We ran r2SCAN, of the electrons alone, at long wavelengths on 2H-CdI2 in P-3m1 and found that its birefringence is 0.203 and its refractive index is 2.176. When CdI2 (phase not stated) is measured, the size of the birefringence is 0.3 (single crystal, at 400 nm, approximate, uniaxial negative, near absorption threshold) and the refractive index is 2.7 (at 600 nm).
When NaZnNb<sub>3</sub>O<sub>9</sub> in R-3 is calculated with DFT-r2SCAN, the volume is 12 Å³ per atom.